Computed values

- ThAlPt2 [Cmcm]: GGA-PBEsol (remark: doubtful: the cell and its end members may not have kept one structure) E$_{mix}$ (ref. ThPt$_{3}$ and ThAl$_{3}$, both P63/mmc) -176.8 meV/atom